Computed values

Ra2MgF6 (space group I4/mmm), (100) surface, 8.2 Å film / PET-MAD-S 1.6 (machine-learned potential) / surface energy per unit area: 0.58 J m⁻²
Cs3Cl2Br(10-10) (space group P-3m1), 8.6 Å thick film / PET-OMat-S (machine-learned potential) / surface energy per unit area: 0.24 J m⁻²
Ga3N2P (space group Cmc21), (110) surface, 10.2 Å film / HISS (remark: doubtful: it includes the strain energy of another functional's geometry) / surface energy per unit area: 1.14 J m⁻²
Cd2SnGeAs4 (space group I-42m), (100) surface, 8.8 Å film / r2SCAN+D3(BJ)-ATM (remark: doubtful: it includes the strain energy of another functional's geometry) / surface energy per unit area: 0.79 J m⁻²
Ni2La2Ca(100) (space group Cmmm), 8.3 Å thick film / r2SCAN+rVV10 / surface energy per unit area: 0.89 J m⁻²
Zr3TiN4 (space group I4/mmm), (100) surface, 6.7 Å film / r2SCAN+SOC / surface energy per unit area: 1.50 J m⁻²
AuYO2(11-20) (space group R-3m), 12.4 Å thick film / HISS (remark: doubtful: it includes the strain energy of another functional's geometry) / surface energy per unit area: 1.05 J m⁻²
RaFAt(100) (space group P4/nmm), 9.6 Å thick film / DFT-r2SCAN / surface energy per unit area: 0.34 J m⁻²
NiHf2AsP(10-10) (space group P63/mmc), 13.0 Å thick film / DFT-HSE06 (remark: doubtful: it includes the strain energy of another functional's geometry) / surface energy per unit area: 2.01 J m⁻²
ZnCdTe2(110) (space group Pmc21), 11.5 Å thick film / DFT-r2SCAN / surface energy per unit area: 0.25 J m⁻²
Sn3CuNi3(010) (space group Cm), 6.1 Å thick film / DFT-HSE06 (remark: doubtful: it includes the strain energy of another functional's geometry) / surface energy per unit area: 1.07 J m⁻²
Bi2SSe2(001) (space group Pnma), 11.5 Å thick film / SevenNet-l3i5 (machine-learned potential) / surface energy per unit area: 0.14 J m⁻²
RuAsTe (space group P21/c), (001) surface, 5.9 Å film / rSCAN (remark: doubtful: it includes the strain energy of another functional's geometry) / surface energy per unit area: 1.00 J m⁻²
lanthanum dititanate(110) (space group C2/m), 11.6 Å thick film / vdW-DF-cx (remark: doubtful: it includes the strain energy of another functional's geometry) / surface energy per unit area: 0.96 J m⁻²
Cu2Sr3O5(010) (space group Immm), 3.9 Å thick film / DFT-PBEsol / surface energy per unit area: 1.05 J m⁻²
WV3(110) (space group Fm-3m), 6.4 Å thick film / r2SCAN+SOC (remark: doubtful: it includes the strain energy of another functional's geometry) / surface energy per unit area: 2.93 J m⁻²
antimony(III) telluride(100) (space group Fdd2), 9.9 Å thick film / DFT-PBEsol / surface energy per unit area: 0.39 J m⁻²
Pd2Ag2Al (space group I4/mmm), (110) surface, 6.1 Å film / EAM (force field) / surface energy per unit area: 1.22 J m⁻²
TiMn2O6 (space group P-31m), (10-10) surface, 4.1 Å film / PBEsol+SOC (remark: not the ground state; doubtful: it includes the strain energy of another functional's geometry) / surface energy per unit area: 2.18 J m⁻²
MgSc2N (space group P63/mmc), (11-20) surface, 4.8 Å film / GAM (remark: doubtful: it includes the strain energy of another functional's geometry) / surface energy per unit area: 1.55 J m⁻²
Ni2PtCo(100) (space group I4/mmm), 9.0 Å thick film / optB86b-vdW (remark: doubtful: it includes the strain energy of another functional's geometry) / surface energy per unit area: 2.56 J m⁻²
RuWTa4(110) (space group P4/mmm), 4.5 Å thick film / optB88-vdW (remark: doubtful: it includes the strain energy of another functional's geometry) / surface energy per unit area: 2.98 J m⁻²
Zn4Cu2La(101) (space group I4/mmm), 12.1 Å thick film / r2SCAN+D3(BJ)+SOC / surface energy per unit area: 1.76 J m⁻²
ZnCa(110) (space group Pm-3m), 10.2 Å thick film / rev-vdW-DF2 (remark: doubtful: it includes the strain energy of another functional's geometry) / surface energy per unit area: 0.79 J m⁻²
PdSr2Ba(001) (space group Cmcm), 20.7 Å thick film / MACE-MPA-0 (machine-learned potential) / surface energy per unit area: 0.24 J m⁻²
AlPtLi2(110) (space group F-43m), 10.6 Å thick film / HSE12s (remark: doubtful: it includes the strain energy of another functional's geometry) / surface energy per unit area: 1.07 J m⁻²
Nb4VRu (space group P4/mmm), (101) surface, 9.0 Å film / DFT-r2SCAN / surface energy per unit area: 2.70 J m⁻²
NiRh2Ta(100) (space group I4/mmm), 5.8 Å thick film / DFT-r2SCAN / surface energy per unit area: 2.63 J m⁻²
SnMgO2(010) (space group Ama2), 9.3 Å thick film / DFT-PBEsol / surface energy per unit area: 0.86 J m⁻²
BiGaSe3 (space group P21/m), (010) surface, 3.9 Å film / DFT-PBEsol / surface energy per unit area: 0.21 J m⁻²
SrYSe2F (space group P4/nmm), (100) surface, 8.1 Å film / DFT-r2SCAN (remark: doubtful: it includes the strain energy of another functional's geometry) / surface energy per unit area: 0.74 J m⁻²
InAgAu(110) (space group I4mm), 10.1 Å thick film / DFT-HSE06 (remark: doubtful: it includes the strain energy of another functional's geometry) / surface energy per unit area: 0.44 J m⁻²